DFT results

| Formula | Symmetry | Method | Formation energy [eV per atom] |
|---|---|---|---|
| ThNH | F4̄3m, #216 | r²SCAN | -1.46 |
| K₂HgSiTe₄ | I4̄2m, #121 | r²SCAN+rVV10 | -0.65 |